We ran r²SCAN on Mg4NaSb3 (P4/mmm) (P = 2 GPa) (remark: without LO-TO splitting) and found that its highest phonon wavenumber at q = 0 (without LO–TO splitting) is 290 cm-1.
When CaCsI3 (Cmcm) is calculated with r²SCAN (remark: without LO-TO splitting), the highest phonon wavenumber at q = 0 (without LO–TO splitting) is 184 cm-1.
We ran HSE on VTe2 (P-6m2) (biaxially strained by +2% in the (0001) plane) and found that its net spin moment is 0.33 μB per atom.
We ran rVV10 on GaInSe2I2 (P1) and found that its highest Γ-point phonon frequency of the simulation cell is 238.4 cm-1 and its E_mix (ref. GaSeI and InSeI, both C2/m) is 10.72 meV/atom.
When AuRhHf2 (P4/mmm) is calculated with GGA-PBEsol, the electronic density of states near the Fermi level (within about 0.2 eV) is 0.815 states/eV per atom, the ⟨vF⟩ is 4.404 10⁵ m/s, the G_VRH is 28.97 GPa, the aggregate Young's modulus Y (VRH) is 82.17 GPa, the elastic modulus C11 is 175.3 GPa and the elastic modulus C12 is 149.8 GPa.
We ran r²SCAN on PtMo (P4/nmm) and found that its electronic density of states near the Fermi level (within about 0.2 eV) is 0.578 states/eV per atom, its ⟨vF⟩ is 5.712 10⁵ m/s, its unscreened plasma energy averaged over polarisation directions is 6.465 eV, its in-plane Drude plasma frequency is 7.160 eV, its Drude plasma energy ħω_p along the c axis is 4.781 eV and its direction-averaged ρλ is 8.270 10⁻¹⁶ Ω m².
When ZnAu2CaSr (Imm2) is calculated with r²SCAN, the longest Sr–X distance (X = first-shell neighbor) is 3.932 Å.
We ran DFT-LDA on Ga3InTe2S2 (P3m1) and found that its atomic volume is 25.8 Å^3/atom.
When MgSn5 (R32) is calculated with PET-OMAD-S (machine-learned potential), the atomic volume is 25.3 Å^3/atom.
We ran MS0 on Ag2Mg2Ca (I4/mmm) and found that its E_f is -0.28 eV atom⁻¹.
We ran rVV10 on WAg2Se4 (I-42m) and found that its bulk modulus B0 is 25 GPa.
We ran GGA-PBEsol on AgMg4Zn (Cmmm) and found that its atomic volume is 19.2 Å^3/atom.
When Ba3BeN2O (P4/mmm) is calculated with TPSS, the calculated lowest direct band-gap energy E_dir is 0.667 eV.
We ran GGA-PBEsol on rhombohedral Ca3SiO5 (R3m) (+0.5% uniaxial strain along [0001]) (remark: without LO-TO splitting) and found that its highest phonon wavenumber at q = 0 (without LO–TO splitting) is 941 cm-1.
When NiAu3In8 (Pm-3m) is calculated with PET-OMAD-S (machine-learned potential), the atomic volume is 22.2 Å^3/atom.
When beta-InSe (-1% axial strain in the [1-100] direction) is calculated with PET-OMat-S+D3(BJ) (machine-learned potential), the atomic volume is 29.4 Å^3/atom.